Q: What does hybrid DFT (HSE06) give for ZrPb2 (P6222)?
A: The volume is 24.7 Å³/atom.

Task: estimate the r2SCAN+rVV10 result for rhombohedral Ag3 Ge4 Na1 S12 Si3 (R3c).
Answer: volume 22.3 Å³/atom

Task: estimate the r2SCAN+rVV10 result for K3CaY3Sc6Ni6Bi8Se3 (P3m1).
Answer: volume 26.2 Å³/atom

Q: What does r2SCAN+rVV10 give for monoclinic As1 Cs1 S3 (P21)?
A: The volume is 29.7 Å³/atom.

Task: estimate the r2SCAN+rVV10 result for Pt2Se3S (P-3m1).
Answer: volume 20.7 Å³/atom

Q: What does r2SCAN+rVV10 give for orthorhombic Ag1 Cs1 La2 Te4 (Cmcm)?
A: The volume is 37.2 Å³/atom.

Task: estimate the r2SCANh result for rhombohedral Ba3 Cu1 K1 Te4 (R3m).
Answer: volume 39.4 Å³/atom

Q: What does DFT (r2SCAN) give for rhombohedral Sc1 Sn1 Te2 (R-3m)?
A: The volume is 30.2 Å³/atom.

Task: estimate the DFT (r2SCAN) result for hexagonal Be1 Gd1 Ge1 (P63/mmc).
Answer: volume 18.5 Å³/atom

Q: What does DFT (r2SCAN) give for triclinic Mg4 N4 Zr1 (P-1)?
A: The volume is 12.8 Å³/atom.

Q: What does DFT (r2SCAN) give for orthorhombic Si40 V17 (C222)?
A: The volume is 12.8 Å³/atom.

Task: estimate the DFT (r2SCAN) result for NiPd2Hg2Al2 (Cmmm).
Answer: volume 15.9 Å³/atom